First-principles data

Compound	Case	Functional	Remark	Thermochemical threshold energy at 0 K [eV]
the gas-phase dissociative electron attachment e⁻ + AsMe2(OiPr) → AsMe(OiPr) + CH3⁻	-	ωB97M-V//ωB97X-D3(BJ)	not checked against measurements	2.63
gas-phase dissociative electron attachment e⁻ + TeMePh → TePh + CH3⁻	-	B2GP-PLYP-D3(BJ)//ωB97X-D3(BJ)	not checked against measurements	2.16
the gas-phase dissociative electron attachment e⁻ + Ge(vinyl)3 → Ge(vinyl)2⁻ + C2H3	-	CCSD(T)//ωB97X-D3(BJ)	not checked against measurements	1.36
the gas-phase dissociative ionization e⁻ + MgCl(OSiMe3) → MgCl⁺ + OSiMe3 + 2 e⁻	-	CCSD(T)//ωB97X-D3(BJ)	not checked against measurements	12.81
gas-phase dissociative ionization e⁻ + YPhCl2 → YPhCl + Cl⁺ + 2 e⁻	-	ωB97M-V//ωB97X-D3(BJ)	not checked against measurements	18.39
gas-phase dissociative electron attachment e⁻ + SbMe2Ph → SbMePh + CH3⁻	-	CCSD(T)//ωB97X-D3(BJ)	not checked against measurements	2.40
gas-phase dissociative ionization e⁻ + Se(SMe)2 → Se(SMe) + SMe⁺ (rearranged) + 2 e⁻	-	CCSD(T)//ωB97X-D3(BJ)	not checked against measurements	9.99
gas-phase dissociative ionization e⁻ + MoOCl(NEtMe) → MoO(NEtMe) + Cl⁺ + 2 e⁻	-	CCSD(T)//ωB97X-D3(BJ)	not checked against measurements; some of this molecule's thresholds have a large triples correction; a ground state's spin is unsure	17.31
the gas-phase dissociative ionization e⁻ + Hf(OMe)4(NMe3) → Hf(OMe)3(NMe3) + OCH3⁺ (rearranged) + 2 e⁻	-	ωB97M-V//ωB97X-D3(BJ)	not checked against measurements	12.37
the gas-phase ion-pair formation e⁻ + PtMe2(PMe3) → PtMe2⁻ + PMe3⁺ + e⁻	-	PBE0-D3(BJ)//ωB97X-D3(BJ)	not checked against measurements	8.55
gas-phase dissociative electron attachment e⁻ + NbF5(SMe2) → NbF5⁻ + Me2S	-	B2GP-PLYP-D3(BJ)//ωB97X-D3(BJ)	not checked against measurements	-0.88
gas-phase ion-pair formation e⁻ + In(NH2)(NHtBu)2 → In(NHtBu)2⁺ + NH2⁻ + e⁻	-	B2GP-PLYP-D3(BJ)//ωB97X-D3(BJ)	not checked against measurements	8.26
dissociative electron capture by gaseous NbF₂Cl₃ to give NbF₂Cl₂ + Cl⁻	-	CCSD(T)//ωB97X-D3(BJ)	not checked against measurements; some of this molecule's thresholds have a large triples correction	-0.28
e + Ni(CO)₃(PH₃) → PH₃ + Ni(CO)₃+ + 2e (dissociative ionization, gas phase)	-	CCSD(T)//ωB97X-D3(BJ)	not checked against measurements; a large triples correction	9.32
gas-phase ion-pair formation e⁻ + ZrCl2(OMe)2 → ZrCl2(OMe)⁺ + OCH3⁻ + e⁻	-	CCSD(T)//ωB97X-D3(BJ)	not checked against measurements	10.67
gas-phase ion-pair formation e⁻ + MnCp(CO)(CNMe) → MnCp(CNMe)⁻ + CO⁺ + e⁻	CNMe: methyl isocyanide	B2GP-PLYP-D3(BJ)//ωB97X-D3(BJ)	not checked against measurements; a ground state's spin is unsure; spin-contaminated; an electronic state is unsure	15.02